Calculated properties

PBE+U predicts that rhombohedral SbFeO3 [R3m] has a net magnetic moment μ of 0.00 μB/atom.

DFT-PBEsol predicts that trigonal Pb2Si6CGe7 [P3m1] has a mass density of 5.242 g cm⁻³, an average nearest-neighbor distance of 2.352 angstrom, a lattice constant a of 3.905 angstrom, a lattice parameter c of 26.47 angstrom and a ⟨dNN⟩ (Pb site, 4-fold coordination) of 2.653 angstrom.

DFT-PBE predicts that rhombohedral NaTaO3 [R-3] (remark: doubtful) has a directional harmonic mean hole mass ⟨1/mh*⟩⁻¹ of 3.458 m0.

When Ru (P63/mmc) is measured, the density is 12.45 g/cm³ (wrought metal). DFT-PBE gives Ru [Im-3m] a mass density of 11.80 g cm⁻³, an average nearest-neighbor distance of 2.643 angstrom, a lattice constant a of 3.052 angstrom and a ⟨dNN⟩ (Ru site, 8-fold coordination) of 2.643 angstrom.